DFT-HSE06 predicts that an N vacancy near the heterointerface of Al0.5Ga0.5N grown pseudomorphically on GaN(0001) (depth 0.9 Å in GaN, interface 2 = N-polar (000-1) GaN meeting Al0.5Ga0.5N, 1 Al + 3 Ga nearest neighbours) (remark: one site in one model; this method missed its lab check) has a position of the vertical 0 → +1 level above the top of the valence band of GaN of 2.38 eV, an E_rel (q: 0 → +1, after the vertical transition) of 0.82 eV and a mass-weighted atomic displacement on charge capture or emission, ΔQ (+1/0) of 2.9 amu^½ Å.